LAK on r²SCAN geometries predicts that an O atom (bonded to 1 In, 1 Ga and 1 Zn; 3.30 Å from the defect) at interstitial H (charge -1; as a hydroxyl; nearest metals Ga at 2.4 Å, Zn at 2.6 Å, In at 2.8 Å, Ga at 3.1 Å and Zn at 3.3 Å) in amorphous InGaZnO₄ (remark: such values missed their lab check; a learned potential made the glass; metals trap two of the electrons, and in HSE06 such forms are almost never as stable as charge +1; includes a lasting rearrangement of the glass) has a ¹⁷O C_Q of -4.31 MHz.